Calculated properties

gas–solid reaction WCl6(g) + B2H6(g) -> W(s) + 2 BCl3(g) + 3 H2(g) by ωB97M-V with measured sublimation enthalpies (remark: this method missed its lab check) → ΔH(298 K) of reaction -3.37 eV
the reaction Rh(EtCp)(chd)(g) + 7/2 N2H4(g) → Rh(s) + C6H6(g) + 7 HCN(g) + 9 H2(g), chd: 1,3-cyclohexadiene by CCSD(T) with measured sublimation enthalpies → ΔH(298 K) of reaction 5.04 eV
reaction NiCp(NO)(g) + 2 AlI3(g) + 4 H2(g) → NiAl(s) + AlCp(g) + 1/2 N2(g) + H2O(g) + 6 HI(g) by ωB97M-V with measured sublimation enthalpies and rev-vdW-DF2's formation energy of the solid (remark: this method missed its lab check) → ΔH(298 K) of reaction 0.81 eV
reaction MoH2Cp2(g) + 4 SiHCl3(g) → MoSi2(s) + 2 SiCl4(g) + 5 C2H2(g) + H2(g) + 4 HCl(g) by ωB97M(2) with measured sublimation enthalpies and rev-vdW-DF2's formation energy of the solid (remark: the same calculation in ωB97M-V missed its lab check) → ΔH(298 K) of reaction 11.11 eV
gas-to-solid reaction forming one Al3Ta(s) from TaI5(g) and 3 Al(CH3)3(g), with 2 C2H6(g) and 5 CH3I(g) as by-products by CCSD(T) with measured sublimation enthalpies and rev-vdW-DF2's formation energy of the solid → ΔH(298 K) of reaction 1.16 eV
the reaction Co(Me-amd)2(g) + 2 SiH4(g) → CoSi2(s) + C2H4(g) + C2H2(g) + 4 HCN(g) + 8 H2(g), Me-amd: N,N'-dimethylacetamidinate by ωB97M-V with measured sublimation enthalpies and rev-vdW-DF2's formation energy of the solid (remark: this method missed its lab check) → ΔH(298 K) of reaction 5.67 eV
reaction Ru(acac)2(CO)2(g) + 3/2 HCHO(g) → Ru(s) + 3 C2H2(g) + 15/2 CO(g) + 11/2 H2(g), acac: acetylacetonate by CCSD(T) with measured sublimation enthalpies → ΔH(298 K) of reaction 11.42 eV
reaction Ni(EtCp)2(g) + 2 SiH4(g) → NiSi2(s) + 2 cyclo[C(CHCH3)CHCHCHCH](g) + 5 H2(g) by ωB97M(2) with measured sublimation enthalpies and rev-vdW-DF2's formation energy of the solid (remark: the same calculation in ωB97M-V missed its lab check) → ΔH(298 K) of reaction 1.07 eV